Q: What does PBEsol on r2SCAN+rVV10 geometries give for rutile TiO2 codoped with 4 In_Ti and 4 Sb_Ti per 8 f.u. (lowest-energy configuration found, zero stress, space group P-421m, axes of the ideal rutile cell with a ≤ b) (remark: not checked against measurements)?
A: The mean Born effective charge Z*aa of In is 3.25 e, the average In Born charge Z* parallel to b is 3.25 e, the Born effective charge along c averaged over all In ions is 3.98 e, the mean Born effective charge Z*aa of Sb is 4.98 e, the average Sb Born charge Z* parallel to b is 4.98 e and the Born effective charge along c averaged over all Sb ions is 4.84 e.

Task: estimate the PBEsol on r2SCAN+rVV10 geometries result for rutile TiO2 with 2 In for Ti and 1 W for Ti in 8 formula units (lowest arrangement found, stress-free, space group Imm2, the ideal rutile cell's axes a ≤ b) (remark: not checked against measurements).
Answer: mean Born effective charge Z*aa of In 4.03 e, average In Born charge Z* parallel to b 4.03 e, Born effective charge along c averaged over all In ions 4.03 e, mean Born effective charge Z*aa of O -2.61 e, average O Born charge Z* parallel to b -2.61 e and Born effective charge along c averaged over all O ions -2.98 e